Calculated properties

r2SCAN+rVV10 gives TiV2Co6Sn3 (No. 71) (at 8 GPa) a D(E) averaged from about 0.4 eV below to about 0.4 eV above E_F of 0.408 states/eV per atom, a spin polarisation in the vicinity of the Fermi level of 97.44 % and a maximum local spin moment of 1.196 μ_B.